PBEsol gives WTa3N4 (#187) a magnetic moment of 0.00 μB/atom.
r2SCAN gives Co2MnTiSb2 (#122) a magnetic moment of 0.50 μB/atom.